* HgCdSeS [R3m], (11-20) surface: r²SCAN non-dissociative H2 adsorption energy with the r2SCAN functional -0.06 eV